Computed values

* Ag2CoAl (space group Fm-3m): PBE near-Fermi-level density of states (DOS, window half-width ≈ 0.2 eV) 1.128 states/eV per atom, Fermi velocity averaged over the Fermi surface 2.748 10⁵ m/s, spin polarisation in the vicinity of the Fermi level -67.95 %, maximum atom-resolved spin moment 1.379 Bohr magnetons
* NbWSi4 (space group C2/m), -1.5% uniaxial strain along [010]: PBE near-Fermi-level density of states (DOS, window half-width ≈ 0.2 eV) 0.273 states/eV per atom, energy difference ΔE with respect to the unstrained lattice 2.474 meV/atom, uniaxial stress σ (positive in tension) -3.498 GPa
* Y4AgHg2Cd (space group R-3m): PBEsol near-Fermi-level density of states (DOS, window half-width ≈ 0.2 eV) 0.925 states/eV per atom, shear modulus (VRH average) 29.78 GPa, E_Hill 78.54 GPa, elastic constant C11 118.9 GPa, elastic constant C12 53.52 GPa, elastic constant C13 43.92 GPa
* iron nickel boride (FeNiB2) (space group Pmc2_1, No. 26), uniaxially strained by +1.6% along [010], zero transverse strain: PBEsol (remark: doubtful) near-Fermi-level density of states (DOS, window half-width ≈ 0.2 eV) 0.239 states/eV per atom
* zirconium hafnium nitride (Zr2HfN3) (space group P-3m1, No. 164), cell parameters taken from Zr2TiN3: revPBE near-Fermi-level density of states (DOS, window half-width ≈ 0.2 eV) 0.282 states/eV per atom
* MnPTe3 (space group C2/m, No. 12): SCAN near-Fermi-level density of states (DOS, window half-width ≈ 0.2 eV) 0.434 states/eV per atom, spin polarisation in the vicinity of the Fermi level 43.43 %, maximum atom-resolved spin moment 3.981 Bohr magnetons
* hafnium niobium silicide (HfNb3Si4) (space group Pm, No. 6): WC near-Fermi-level density of states (DOS, window half-width ≈ 0.2 eV) 0.509 states/eV per atom
* vanadium nickel fluoride (VNiF) (space group R3m, No. 160), (0001) biaxial strain, ε = -2.25%: PBEsol near-Fermi-level density of states (DOS, window half-width ≈ 0.2 eV) 0.848 states/eV per atom, Fermi velocity averaged over the Fermi surface 2.956 10⁵ m/s, energy difference ΔE with respect to the unstrained lattice 11.89 meV/atom, avg. in-plane stress (+ = tension) -8.949 GPa
* PdAuAgBi intermetallic (space group R-3m, No. 166), pressurized to 5 GPa: PBEsol near-Fermi-level density of states (DOS, window half-width ≈ 0.2 eV) 0.298 states/eV per atom
* niobium titanium vanadium silicide (NbTiV2Si4) (space group Pmmm, No. 47), (010) biaxial strain, ε = +2%: r2SCAN near-Fermi-level density of states (DOS, window half-width ≈ 0.2 eV) 0.679 states/eV per atom
* BiRuAl2O6 (space group R3), at 5 GPa: vdW-DF-cx near-Fermi-level density of states (DOS, window half-width ≈ 0.2 eV) 0.452 states/eV per atom, spin polarisation in the vicinity of the Fermi level -87.16 %, maximum atom-resolved spin moment 0.694 Bohr magnetons
* GaSb (space group R-3m), at 2 GPa: PBEsol near-Fermi-level density of states (DOS, window half-width ≈ 0.2 eV) 0.502 states/eV per atom, Fermi velocity averaged over the Fermi surface 13.30 10⁵ m/s
* ZrTi2NbN4 (space group P2/m): PBE near-Fermi-level density of states (DOS, window half-width ≈ 0.2 eV) 0.416 states/eV per atom
* lanthanum palladium silicide (LaPd2Si2) (space group I4/mmm, No. 139): PBE near-Fermi-level density of states (DOS, window half-width ≈ 0.2 eV) 0.518 states/eV per atom, direction-averaged Drude plasma frequency 5.020 eV, ω_p (basal plane) 4.348 eV, intraband plasma frequency ω_p (E ∥ c) 6.149 eV, bulk resistivity × MFP, directional mean 12.20 10⁻¹⁶ Ω m², in-plane ρλ product 15.60 10⁻¹⁶ Ω m²
* A-type europium(III) oxide: LDA near-Fermi-level density of states (DOS, window half-width ≈ 0.2 eV) 1.889 states/eV per atom, spin polarisation in the vicinity of the Fermi level 100 %, maximum atom-resolved spin moment 6.089 Bohr magnetons
* RuSi2 (space group Fm-3m), on the lattice of CoSi2: PBE near-Fermi-level density of states (DOS, window half-width ≈ 0.2 eV) 0.606 states/eV per atom, Fermi velocity averaged over the Fermi surface 6.368 10⁵ m/s
* tantalum niobium antimonide (Ta5NbSb2) (space group P-4m2, No. 115), (001) biaxial strain, ε = +2%: LDA near-Fermi-level density of states (DOS, window half-width ≈ 0.2 eV) 0.423 states/eV per atom
* HfZrGa (space group Ima2), on the lattice of HfZrAl: PBE near-Fermi-level density of states (DOS, window half-width ≈ 0.2 eV) 0.943 states/eV per atom
* HfCoNi2Si4 (space group Pm), +0.8% uniaxial strain along [100]: PBE near-Fermi-level density of states (DOS, window half-width ≈ 0.2 eV) 0.520 states/eV per atom, energy difference ΔE with respect to the unstrained lattice 0.356 meV/atom, uniaxial stress σ (positive in tension) 1.151 GPa
* lanthanum tungsten molybdenum nitride (La2WMoN6) (space group Pmm2, No. 25), under uniaxial strain of +1.2% in the [010] direction: RPBE near-Fermi-level density of states (DOS, window half-width ≈ 0.2 eV) 0.088 states/eV per atom
* TaRhRu2 intermetallic (space group P4/mmm, No. 123): r2SCAN near-Fermi-level density of states (DOS, window half-width ≈ 0.2 eV) 0.904 states/eV per atom, Fermi velocity averaged over the Fermi surface 4.932 10⁵ m/s
* TiHfSiGe (space group Pmmm, No. 47): PBE near-Fermi-level density of states (DOS, window half-width ≈ 0.2 eV) 0.542 states/eV per atom
* CuAl3 intermetallic (space group Pm-3m, No. 221): PBE near-Fermi-level density of states (DOS, window half-width ≈ 0.2 eV) 0.354 states/eV per atom, shear modulus (VRH average) 35.03 GPa, E_Hill 93.36 GPa, total energy with respect to the Cmmm structure 9.82 meV/atom, transverse wave speed c_T in a polycrystalline solid 2.982 km/s, Debye temperature from elastic constants 401.8 K
* SnZrS2Te2, sheet, +1.5% biaxial strain in its plane: WC near-Fermi-level density of states (DOS, window half-width ≈ 0.2 eV) 0.279 states/eV per atom, energy difference ΔE with respect to the unstrained lattice 4.091 meV/atom, average in-plane stress (tensile positive) 1.025 N/m